Crystal & Space group & Method & Mean distance from the Nb site to its 6 nearest neighbours [Å] \\
\hline
monoclinic NbSe$_{8}$Sn$_{2}$Ti & C2/m, No. 12 & DFT (r2SCAN) & 2.607 \\
monoclinic HfNbTe$_{8}$Zr$_{2}$ & P2/m, No. 10 & r²SCAN+D3(BJ) & 2.834 \\
monoclinic Nb$_{2}$O$_{6}$Sn & C2/c, No. 15 & DFT (r2SCAN) & 2.013 \\
monoclinic C$_{4}$Nb$_{2}$TaTi & P2/m, No. 10 & DFT (r2SCAN) & 2.236 \\
monoclinic Nb$_{2}$P$_{3}$ & C2/m, No. 12 & DFT (r2SCAN) & 2.536 \\
monoclinic Hf$_{2}$NbSe$_{6}$ & C2/m, No. 12 & rev-vdW-DF2 & 2.627 \\
HfNb3N4 & C2/m & DFT (r2SCAN) & 2.248 \\
monoclinic Nb$_{2}$PdSe$_{6}$ & C2/m, No. 12 & r²SCAN+D3(BJ) & 2.602 \\